formula	space group	functional	remark	result
tetragonal As4 Cu1 Zr2	P-4m2, #115	DFT-PBEsol	-	wavenumber of the lowest-lying optical phonon at the Brillouin zone centre (negative if imaginary) 83.92 cm-1
cubic F6 Hg1 Na1 Rb2	Fm-3m, #225	optPBE-vdW	-	mean atomic volume 17.8 Å³ per atom
L12 CrPd<sub>3</sub>	Pm-3m, #221	r2SCAN+rVV10	not the ground state	mean atomic volume 14.5 Å³ per atom
MoPd4	I4/m	SevenNet-l3i5 (machine-learned potential)	-	wavenumber of the lowest-lying optical phonon at the Brillouin zone centre (negative if imaginary) 109.3 cm-1
tetragonal Ge1 Mg2 Pt1 Sr1	I4mm, #107	PET-OMat-S (machine-learned potential)	-	mean atomic volume 23.0 Å³ per atom
monoclinic Pb2 Te5	C2/m, #12	DFT-HSE06	-	calculated minimum direct band gap 1.205 eV
trigonal Ta1 W5	P-3m1, #164	DFT-r2SCAN	-	unit-cell edge length a 4.508 Å; unit-cell parameter c 5.517 Å; density ρ 18.82 g/cm3; nearest-neighbor distance averaged over all atoms 2.752 Å
Mg2La2Ag3AuIn2	C2	SevenNet-0 (machine-learned potential)	-	Hill-averaged shear modulus G<sub>H</sub> 13.22 GPa; E<sub>VRH</sub> 36.82 GPa; ν<sub>VRH</sub> 0.393; polycrystalline longitudinal elastic wave velocity v<sub>l</sub> 3.182 km s⁻¹; aggregate shear-wave velocity V<sub>S</sub> 1.337 km s⁻¹; Debye characteristic temperature from elastic data 155.7 K
tetragonal cadmium germanium nitride	I-42d, #122	DFT-PBEsol	-	heat of formation -0.09 eV per atom
monoclinic Al3 Mg3 O2 S1 Sb3	Cm, #8	DFT-r2SCAN	-	mean atomic volume 22.3 Å³ per atom
tetragonal Sc5 Ti1 W2 Zn4	I4mm, #107	PET-OMat-S (machine-learned potential)	-	mean atomic volume 18.4 Å³ per atom
cubic Co3 Nb1 S4	P-43m, #215	SCAN	not the ground state	net spin moment 0.75 Bohr magnetons per atom